| Crystal | Space group | System | Method | Remark | Result |
|---|---|---|---|---|---|
| a free-standing (111) film of 3 cation layers cut from polar orthorhombic (Pca21) Hf0.5Zr0.5O2 | - | polar axis c, Hf and Zr in alternate planes, with 1 × (F⁻ added on the positive face and O replaced by F on the negative face) per 45 Å² cell | r2SCAN+rVV10 | not checked against measurements | film-center polar displacement along the bulk polar direction divided by the bulk polar displacement 103 %; magnitude of the in-plane relative cation–anion displacement in the middle of the slab 0.237 Å; polar cation shift u⊥ w.r.t. anions (film center, toward the + face) 0.184 Å |
| aqueous cleavage of the Si-Si bond of SiH3-SiH3 (a cluster model of silicon) by HO2⁻ (keeping its O-O bond) | - | 3 further explicit waters, etchant at 1 mol/L, associative path | LC-ωPBE-D3(BJ)/SMD//B3LYP-D4 | this method missed its lab check; no saddle was found, so a constrained structure stands in for it | free energy of the second transition state (Si–Si bond breaking) with respect to the isolated reactants at 25 °C 73.1 kJ/mol |
| amorphous 1:3:2 indium-gallium-zinc oxide | - | Zn atom (neighbours O at 1.94, 1.98 and 2.11 Å; H at 1.63 Å; nearest metal Ga at 3.00 Å; 1.63 Å from the defect) at an O vacancy holding one H (charge -1; as H on metal; the missing O was bonded to 1 In, 1 Ga and 2 Zn; nearest metals Ga at 1.5 Å, Zn at 1.9 Å, Zn at 2.6 Å, In at 2.7 Å and Ga at 3.6 Å) | r²SCAN | not checked against measurements; a learned potential made the glass; it may ionize in a larger cell; metals trap two of the electrons, and in HSE06 such forms are almost never as stable as charge +1; without the cell's charged background, about 0.2 eV higher per unit of positive charge; with the core hole its sign may differ | Zn 1s BE shift (initial state only) vs. mean Zn BE of the defect-free film 0.46 eV; defect-induced initial-state shift in the Zn 1s binding energy of the same atom 0.17 eV |
| Y- and Nb-codoped o-ZrO2 (Pca2₁), Y at 6.25% and Nb at 6.25% of the cation sublattice | - | (001) film at -2% biaxial strain, one quasi-random Zr28Y2Nb2O64 cell, uniform polarization reversal with the polar and spacer layers swapping roles | HSE06 on r2SCAN+rVV10 geometries | - | computed energy gap (at the transition state) 4.68 eV |
| orthorhombic Ga8Rh3Y3 | Immm, #71 | r2SCAN structure, axes a < b < c | r2SCAN + SOC | - | vF (Fermi-surface average) 3.89 ×10⁵ m/s |
| cubic In4AsP3 | P-43m, #215 | point defect Ti_i, an ordered alloy | r2SCAN+rVV10 with HSE06 band edges | a lower state may be missing; less sure for a partly filled d or f shell; a charge may not be stable | (2+/3+) CTL above the VBM 0.47 eV; (2+/3+) CTL below the CBM 0.67 eV |
| perovskite SrTiO3 with 2 substitutional La_Sr and 1 V_Sr in 4 formula units | - | lowest arrangement found, stress-free, space group Amm2, pseudocubic axes a ≤ b ≤ c, single domain at 0 K and fixed strain | r2SCAN+rVV10 with PBEsol's Born charges and ε∞ | this method missed its lab check; a very soft mode makes the permittivity uncertain along one axis; the cell is polar, so this may be a frozen ferroelectric's response; omits the quantum motion that keeps real SrTiO3 non-polar | ⟨εs⟩ 210; static dielectric tensor component εaa 371; εb(0) 120; total (ionic + electronic) dielectric constant in the c direction 139 |
| surface formed by adsorbing HCl on bare rutile SnO2(110) at an areal density of 0.8 nm⁻² | - | reaction HCl(g) → HCl(surface, split or whole), 1.29 nm² cell | rev-vdW-DF2//r2SCAN+rVV10 | not checked against measurements; sensitive to the slab's thickness | mean energy change of the reaction on going from zero to this coverage -2.12 eV |
| binding of H3PO4 to [MoO2(OH)2(H2O)] in water to give [MoO2(H2PO4)(OH)(H2O)2] | - | ligand, in any protonation state: phosphate | r2SCAN-D4/SMD//B3LYP-D4 with no outer waters | not checked against measurements, and ωB97M-V/SMD's mean absolute error on binding constants is 8.1 log units | log10 equilibrium constant (25 °C) 1.3 |
| gas-phase dissociative ionization e⁻ + GaH3(SMe2) → GaH3⁺ (as loosely held pieces) + Me2S + 2 e⁻ | - | - | CCSD(T)//ωB97X-D3(BJ) | not checked against measurements | thermodynamic threshold energy at 0 K 11.02 eV |
| gas-phase reaction Ta(NEtMe)5 → Ta(NHMe)(NEtMe)4 + C2H4 | - | - | r2SCAN-D4//PBE0-D3(BJ) | not checked against measurements | enthalpy of activation at 298 K (one step) 254.3 kJ/mol |
| gas-phase reaction CH3C(CH2)NCH2 → CH3CCH + CH2NH | - | - | optB88-vdW//PBE0-D3(BJ) | not checked against measurements | ΔH_298K of reaction 152.4 kJ/mol |
| gas-phase ion-pair formation e⁻ + TeMe(SMe) → TeMe⁺ + SMe⁻ + e⁻ | - | - | ωB97M-V//ωB97X-D3(BJ) | not checked against measurements | thermodynamic threshold energy at 0 K 8.66 eV |
| w-GaN:Lu with Lu at 8.33% of cation sites | - | (0001) film at 0% biaxial strain, one quasi-random Ga44Lu4N48 cell, single domain | r2SCAN+rVV10 | - | clamped-ion e33 -0.86 C/m2; relaxed-ion minus clamped-ion piezoelectric constant e33 1.90 C/m2; clamped-ion C33 431 GPa |
| tetragonal niobium phosphide (NbP) | I4_1md, #109 | isolated [100] nanowire with a diameter of 0.49 nm, made, 4 atoms per repeat, as Nb2P2 | RPBE on rescaled r2SCAN geometries | not checked against measurements | formation energy per atom relative to the parent bulk crystal at 0 K 1.528 eV/atom; excess energy normalized by the nominal surface area at 0 K 1.86 J m⁻² |
| zinc-blende GeSi | F-43m | Ga on Ge's site, ordered model, charge -1, no free-carrier scattering, 1e20 defects/cm³ | PBEsol (partly with r2SCAN force constants) + T-matrix and Boltzmann transport | the same calculation in r2SCAN missed its lab check on dopants that give free carriers; the real, disordered material conducts heat much less well | lattice thermal conductivity reduction at 300 K 9.1 %; thermal resistivity increment ΔW (300 K) 0.92 m K/kW |
| CO adlayer on the Al/Sc-terminated Al3Sc(111) surface | - | 1.16 nm² cell | r2SCAN+rVV10//rev-vdW-DF2 | not checked against measurements; at best metastable in rev-vdW-DF2 | average E_ads at 0.9 adsorbates/nm², negative for exothermic adsorption -1.15 eV; average E_ads at 12.1 adsorbates/nm², negative for exothermic adsorption -0.77 eV; average E_ads at 13.8 adsorbates/nm², negative for exothermic adsorption -0.70 eV |
| dissociative electron attachment to gas-phase PO2Br yielding POBr⁻ + O | - | - | B2GP-PLYP-D3(BJ)//ωB97X-D3(BJ) | not checked against measurements | thermodynamic threshold energy at 0 K 3.32 eV |
| the gas-phase dissociation SiCpCl2 → SiCl2 + Cp | - | - | CCSD(T)//ωB97X-D3(BJ) | not checked against measurements | ΔE_diss(0 K) 1.30 eV |
| Sc- and W-codoped o-Hf0.5Zr0.5O2 (Pca2₁), Sc at 6.25% and W at 3.12% of the cation sublattice | - | stress-free, one quasi-random Zr15Hf14Sc2WO64 cell, single domain, axis 1 the long one and 3 along the polarization as counted from fluorite | r2SCAN+rVV10 | not checked against measurements | e33 -1.58 C/m2; e31 -1.93 C/m2; e32 -1.73 C/m2; e15 -0.30 C/m2; e24 0.66 C/m2 |
| silicon (Si) | - | O_i–N_i complex, charge 0, spin 1/2, about Cs symmetry, nucleus: Si with 1 O at 1.64 Å, 1 N at 1.74 Å and 2 Si at 2.32 to 2.33 Å, 2.94 Å from the atom with the most spin | DD-PBE0 on HSE06 geometries | this charge is never the stable one; the isotropic part lacks core polarization | isotropic hyperfine interaction with the ²⁹Si nucleus -31.1 MHz; anisotropic HF interaction constant b for ²⁹Si (defined by A∥ = a + 2b) -1.91 MHz |
| β-Si3N4(0001) (OH: 6.0 nm⁻², NH: 6.0 nm⁻²) | - | etch step (*N)SiF3 + HF(g) → *NH + SiF4(g) (HF breaking the last Si-N back bond; once the site has reacted with 2 HF), 1.50 nm² cell | transition-state theory on r2SCAN+rVV10 | this method missed its lab check on barriers; a higher saddle may lie on the way; the reference surface relaxed to a lower form; the surface is metastable, as it has a lower form | log10 of the elementary-step rate per free surface site in s⁻¹ from the gas at p = 1 Torr and T = 250 °C -1.0; log10 of the elementary-step rate per free surface site in s⁻¹ from the gas at p = 1 Torr and T = 600 °C 0.1; log10(k/s⁻¹) for barrier crossing from the adsorbed state at 25 °C -3.8; log10(k/s⁻¹) for barrier crossing from the adsorbed state at 250 °C 2.9; log10(k/s⁻¹) for barrier crossing from the adsorbed state at 600 °C 6.5 |
| gaseous GaH(NMe2)2 | - | name: bis(dimethylamido)hydridogallium | ωB97M-V without VV10//ωB97X-D3(BJ) | not checked against measurements | α_iso (static, electronic) 15.1 Å^3 |
| reaction Si2Cl6* → 2 SiCl3* on Si-terminated NbSi2(10-12) precovered with 3.9 CH3O per nm² | - | 1.53 nm² cell | r2SCAN+rVV10//rev-vdW-DF2 | the same calculation in rev-vdW-DF2 missed its lab check on clean surfaces' barriers; the surface itself rearranges; the layer rearranges into a higher form than its reference, and a lower one may exist; the clean surface's value is doubtful; only an estimate, as no saddle converged; it binds differently on the clean surface | ΔΔE_TS (covered − clean, each vs. gas phase) 0.46 eV |
| magnesium oxide (MgO) | - | point defect C_O, charge -2, no free-carrier scattering, 1e20 defects/cm³ | PBEsol (partly with r2SCAN force constants) + T-matrix and Boltzmann transport | the same calculation in r2SCAN missed its lab check on dopants that give free carriers; the defect's scattering is probably a little low | LTC at 300 K with the defect modelled solely by changes in interatomic force constants 45.1 W/m·K |
| bare Mo(110) | - | ordered monolayer of the sulfonic acid C18H38O3S (R-SO3H → RSO3* + ½ H2, R = octadecyl), 4.77 molecules per nm², 1 per cell | optB88-vdW on rev-vdW-DF2 geometries | this kind of calculation missed its lab check; such changes were mostly too negative; noisy by about 0.05 eV | ΔΦ -3.04 eV |
| clean Ru(0001) | - | reaction Ru(EtCp)2 → C14H17Ru* + H* (by C-H scission; Ru(EtCp)2 = bis(ethylcyclopentadienyl)ruthenium) at a full inhibitor layer of ethanethiol (bound by EtSH → C2H5S* + ½ H2; 6.3 per nm²), 1.57 nm² cell, gas at 10 Pa | transition-state theory on optB88-vdW//r2SCAN+rVV10 | not checked against measurements; a higher saddle may lie on the way; an unconfirmed saddle; with estimated vibrations | activation energy for reaction out of the adsorbed state from the Arrhenius equation at 250 °C 2.64 eV; lg(k/s⁻¹) for the reaction starting from the adsorbed state, 250 °C -12.6; log10(k_rev/s⁻¹) at 250 °C 8.6; log10 of the fraction of impinging molecules that react at 250 °C -23.6 |
| amorphous 10:1:1 indium-gallium-zinc oxide | - | O atom (neighbours In at 2.15 Å (which has 6 O), In at 2.22 Å (6 O), In at 2.26 Å (6 O), In at 2.34 Å (5 O); 3.87 Å from the defect) at an O vacancy (charge +2; the missing O was bonded to 3 In and 1 Zn; nearest metals In at 2.5 Å, In at 2.5 Å, In at 2.6 Å, Zn at 2.7 Å and In at 3.3 Å), 1 eV broadening, energy scale calibrated to ZnO's measured peak | r2SCAN with a full core hole | not checked against measurements; a learned potential made the glass | cross section at the 1st of 3 maxima in the O K-edge NEXAFS spectrum 1.30 Mb; peak absorption cross section at the oxygen K edge (2nd peak out of 3) 0.78 Mb; oxygen K-edge X-ray absorption cross section at peak 3 of 3 0.38 Mb |
| an isolated pair of neutral Nb and Mo atoms | - | lowest electronic state found, classical scattering by the repulsive part of the potential, Nb striking Mo at rest, by laboratory energy | scalar-relativistic r2SCAN | not checked against measurements | nuclear stopping cross-section εn at an incident energy of 197 eV 430 eV Å²; nuclear stopping cross-section εn at an incident energy of 590 eV 877 eV Å²; nuclear stopping cross-section εn at an incident energy of 1968 eV 1700 eV Å²; nuclear stopping cross-section εn at an incident energy of 5905 eV 2670 eV Å² |
| antipolar orthorhombic (Pbca) HfO2 doped with 3.12 cat.% Ba, charge-compensated by oxygen vacancies on 1.56% of the O sites | - | clamped to the polar phase's (001) plane at -1% biaxial strain, in its own lowest orientation, one quasi-random Hf31BaO63 cell | r²SCAN | not checked against measurements | ΔE vs. polar Pca21 film -22.6 meV per formula unit |
| dissociative electron attachment to gas-phase Sc(NH2) giving NH2⁻ and Sc | - | - | PBE0-D3(BJ)//ωB97X-D3(BJ) | not checked against measurements | thermodynamic threshold energy at 0 K 3.09 eV |
| Cu_5 on β-Mo2N-structured tetragonal W2N(001), bare surface | - | lowest form found, unreacted with the surface | r2SCAN+rVV10 | this method missed its lab check; a much lower form may have been missed; the program warned about an electronic state; the slab's magnetism may be an artefact; a cluster changed between flat and heaped in this method; the surface is metastable, as it has a lower form | energy gain per atom on clustering of isolated adatoms (positive if clustering is favourable) 0.11 eV; dissociation energy for loss of one atom as an isolated adatom 0.37 eV; E_form per atom (vs. bulk metal) 0.12 eV; average energy per atom needed to remove all atoms of the cluster from the surface to vacuum as free atoms 4.01 eV; energy required to break up into separate 3- and 2-atom clusters on the surface 1.17 eV |